First-principles data

Within r2SCAN meta-GGA, the Au-Ga compound Au3Ga (Cmcm) is found to have an absorptive part of the interband relative permittivity at 0.5 eV of 76, an absorptive part of the interband relative permittivity at 0.75 eV of 71, an absorptive part of the interband relative permittivity at 1 eV of 58, an absorptive part of the interband relative permittivity at 1.25 eV of 35, an absorptive part of the interband relative permittivity at 1.5 eV of 28 and an absorptive part of the interband relative permittivity at 2 eV of 18. Within r2SCAN meta-GGA, Mn2Pd6Pt (C2/m) is found to have an average Mn Bader charge of 0.97 e, an average Pd Bader charge of -0.23 e and an average Pt Bader charge of -0.58 e. Within r2SCAN meta-GGA, ruthenium chromium silicide (Ru2CrSi) (Fm-3m) is found to have a rate of change of the band gap with pressure of 4.5 meV/GPa, a computed bandgap volume deformation potential αV of -1.22 eV, a computed V(∂Eg^dir/∂V) of -1.22 eV, a volume dependence of the magnetic moment, ∂ln m/∂ln V of 0.89 and an incompressibility K of 272 GPa. silver indium selenide (AgIn3Se5) (P1) was studied in r²SCAN+rVV10, where its me* equals 0.13 m_e. potassium barium plutonium bromide (K2BaPuBr8) (P2/m) was studied in r²SCAN+U, where its shortest Pu–Br distance equals 2.75 Å, its shortest Ba–Br distance equals 3.12 Å and its shortest K–Br distance equals 3.16 Å. Within HSE06 hybrid DFT, rubidium potassium vanadium chloride (Rb3KVCl6) (R-3c) is found to have a max. abs. magnetic moment per V atom (within atomic spheres) of 2.53 μ_B. Within r2SCAN meta-GGA, YbHgSn (P63mc) is found to have an occupation n_5s per Sn atom of 1.4, a Sn 5s-band center vs. EF (occupied states) of -8.00 eV, an occupation n_5p per Sn atom of 3.2 and a Sn 5p-band center vs. EF (occupied states) of -2.87 eV. Within r2SCAN meta-GGA, the Pd-In-Bi compound PdInBi (F-43m) is found to have an absorptive part of the interband relative permittivity at 0.5 eV of 43, an absorptive part of the interband relative permittivity at 0.75 eV of 43, an absorptive part of the interband relative permittivity at 1 eV of 26, an absorptive part of the interband relative permittivity at 1.25 eV of 23, an absorptive part of the interband relative permittivity at 1.5 eV of 28 and an absorptive part of the interband relative permittivity at 2 eV of 23.